First-principles data

r²SCAN+SOC predicts that a neutral missing Pd atom (V_Pd) in La₂PdSi₃ (P6/mmm) (calculated in a cell of 24 atoms) has a DOS within ~0.4 eV of E_F of 0.435 states/eV per atom. PBEsol predicts that a neutral N interstitial in Co2Pt5Ni5 (C2/m) (36-atom cell, from the pure elements) has an E_f of 1.07 eV. PBEsol gives V4NiGa (Cmmm) a min. optical phonon freq. at Γ (imag. as negative) of 137.7 cm^-1. vdW-DF2 predicts that the Ag₂HgSiSe₃Te (010) surface (Cm) (film thickness 8.3 Å) (remark: doubtful: it includes the strain energy of another functional's geometry) has a surface energy σ of 0.25 J/m². MS0 gives Na₃Sr₃AsSb₂ (P6̄2m) an atomic volume of 30.6 Å3/atom. PBEsol gives K₂AlF₆ (P3̄m1) a min. optical phonon freq. at Γ (imag. as negative) of 36.34 cm^-1. LDA predicts that the TiV₅Mn₄ (110) surface (P4/mmm) (film thickness 8.1 Å) has a work function of 4.43 eV. r²SCAN gives the half-Heusler CaAuBi (110) surface (film thickness 19.4 Å) a work function of 3.45 eV.